Calculated properties

At the Meep, on r²SCAN with the gap of HSE06 level, cubic double perovskite barium yttrium niobate (gap: HSE06, wavelength: 193, period: 100, width: 30, height: 150) shows a polarization extinction ratio (PER) of the wire grid at 193 nm of 42.3 dB and a transmission of the wire grid at 193 nm of 26 %. At the Meep, on r²SCAN+U with the gap of HSE06 level, triclinic Cu3Nb2O8 (P-1) shows a polarization extinction ratio (PER) of the wire grid at 193 nm of 37.3 dB and a transmission of the wire grid at 193 nm of 22 %. At the Meep, on r²SCAN+U with the gap of HSE06 level, monoclinic MnTi2O5 (Cc) shows a polarization extinction ratio (PER) of the wire grid at 193 nm of 49.2 dB and a transmission of the wire grid at 193 nm of 28 %. According to Meep, on r²SCAN, trigonal Sc2Hf2C2NCl2 (P-3m1) (gap: HSE06, wavelength: 193, period: 100, width: 30, height: 150) has a polarization extinction ratio (PER) of the wire grid at 193 nm of 34.8 dB and a transmission of the wire grid at 193 nm of 26 %.